{"formula": "NaCuTiS3", "sg": "Pnma", "xc": "r2SCAN + spin-orbit coupling", "remark": "The undoped crystal's own electrons and holes change the coefficient by 10 μV/K or more up to 10¹⁸ per cm³ at 300 K, up to 10²⁰ at 600 K and up to 10²⁰ at 900 K, and the second set's often at heavier doping and lower temperature too. Those values hang on the gap, and on giving electrons and holes the same relaxation time. r2SCAN usually makes a gap too narrow. HSE06 gives these bands a gap of 0.96 eV", "equilibrium electron-hole pair density of the undoped crystal at room temperature [per cm³]": 4.6e+17, "equilibrium electron-hole pair density of the undoped crystal at 600 K [per cm³]": 1.8e+19, "equilibrium electron-hole pair density of the undoped crystal at 900 K [per cm³]": 7.4e+19}
{"formula": "Cu2HfSe3", "sg": "C2/m", "xc": "r2SCAN + spin-orbit coupling", "remark": "The undoped crystal's own electrons and holes change the coefficient by 10 μV/K or more up to 10¹⁸ per cm³ at 600 K and up to 10¹⁹ at 900 K, and the second set's often at heavier doping and lower temperature too. Those values, of which some even have their sign reversed, hang on the gap, and on giving electrons and holes the same relaxation time. r2SCAN usually makes a gap too narrow. HSE06 gives these bands a gap of 1.21 eV", "equilibrium electron-hole pair density of the undoped crystal at 600 K [per cm³]": 1.3e+17, "equilibrium electron-hole pair density of the undoped crystal at 900 K [per cm³]": 2.6e+18}
{"formula": "CaIn2", "sg": "P63/mmc", "xc": "HSE06 + spin-orbit coupling", "equilibrium electron-hole pair density of the undoped crystal at room temperature [per cm³]": 4.2e+20, "equilibrium electron-hole pair density of the undoped crystal at 600 K [per cm³]": 4.4e+20, "equilibrium electron-hole pair density of the undoped crystal at 900 K [per cm³]": 4.8e+20}
{"formula": "LuAgSi", "sg": "P-62m", "xc": "HSE06 + spin-orbit coupling", "equilibrium electron-hole pair density of the undoped crystal at room temperature [per cm³]": 2.6e+20, "equilibrium electron-hole pair density of the undoped crystal at 600 K [per cm³]": 3e+20, "equilibrium electron-hole pair density of the undoped crystal at 900 K [per cm³]": 3.7e+20}
{"formula": "SnNb3S6", "sg": "P63/mcm", "xc": "HSE06 + spin-orbit coupling", "equilibrium electron-hole pair density of the undoped crystal at room temperature [per cm³]": 3e+21, "equilibrium electron-hole pair density of the undoped crystal at 600 K [per cm³]": 3e+21, "equilibrium electron-hole pair density of the undoped crystal at 900 K [per cm³]": 3e+21}
{"formula": "SrCaMgSbP", "sg": "Cmc21", "xc": "HSE06 + spin-orbit coupling", "equilibrium electron-hole pair density of the undoped crystal at 900 K [per cm³]": 1.1e+16}
{"formula": "AgNbO(SeO3)2", "sg": "Cmcm", "xc": "r2SCAN + spin-orbit coupling", "remark": "The holes are so heavy that they may hop rather than move in bands, which the calculation assumes", "equilibrium electron-hole pair density of the undoped crystal at 900 K [per cm³]": 2.5e+16}
{"formula": "TmCuGe", "sg": "P63/mmc", "xc": "r2SCAN + spin-orbit coupling", "remark": "The undoped crystal's own electrons and holes change the coefficient by 10 μV/K or more up to 10²¹ per cm³ at 300 K, up to 10²¹ at 600 K and up to 10²¹ at 900 K, and the second set's often at heavier doping and lower temperature too. Those values, of which some even have their sign reversed, hang on the overlap, and on giving electrons and holes the same relaxation time. r2SCAN can close a real gap. In the DFT code and without spin-orbit coupling, HSE06 gives these bands no gap", "equilibrium electron-hole pair density of the undoped crystal at room temperature [per cm³]": 1.1e+21, "equilibrium electron-hole pair density of the undoped crystal at 600 K [per cm³]": 1.2e+21, "equilibrium electron-hole pair density of the undoped crystal at 900 K [per cm³]": 1.3e+21}
{"formula": "CGSe", "sg": "P3m1", "xc": "r2SCAN + spin-orbit coupling", "remark": "The undoped crystal's own electrons and holes change the coefficient by 10 μV/K or more up to 10²⁰ per cm³ at 300 K, up to 10²¹ at 600 K and up to 10²¹ at 900 K, and the second set's often at heavier doping and lower temperature too. Those values, of which some even have their sign reversed, hang on the overlap, and on giving electrons and holes the same relaxation time. r2SCAN can close a real gap. HSE06 gives these bands no gap", "equilibrium electron-hole pair density of the undoped crystal at room temperature [per cm³]": 1.4e+20, "equilibrium electron-hole pair density of the undoped crystal at 600 K [per cm³]": 2.3e+20, "equilibrium electron-hole pair density of the undoped crystal at 900 K [per cm³]": 3.3e+20}
{"formula": "Ga3AsTeSe2", "sg": "Cm", "xc": "HSE06 + spin-orbit coupling", "equilibrium electron-hole pair density of the undoped crystal at 600 K [per cm³]": 3.4e+15, "equilibrium electron-hole pair density of the undoped crystal at 900 K [per cm³]": 1.1e+17}
{"formula": "Ruddlesden-Popper Ba4Zr3S10", "sg": "I4/mmm", "xc": "HSE06 + spin-orbit coupling", "equilibrium electron-hole pair density of the undoped crystal at 600 K [per cm³]": 1.3e+15, "equilibrium electron-hole pair density of the undoped crystal at 900 K [per cm³]": 1e+17}
{"formula": "Ga4Sb3As", "sg": "I-42m", "xc": "r2SCAN + spin-orbit coupling", "remark": "The undoped crystal's own electrons and holes change the coefficient by 10 μV/K or more up to 10¹⁸ per cm³ at 600 K and up to 10¹⁹ at 900 K, and the second set's often at heavier doping and lower temperature too. Those values, of which some even have their sign reversed, hang on the gap, and on giving electrons and holes the same relaxation time. r2SCAN usually makes a gap too narrow. HSE06 gives these bands a gap of 0.73 eV", "equilibrium electron-hole pair density of the undoped crystal at room temperature [per cm³]": 2.3e+15, "equilibrium electron-hole pair density of the undoped crystal at 600 K [per cm³]": 3.2e+17, "equilibrium electron-hole pair density of the undoped crystal at 900 K [per cm³]": 2.4e+18}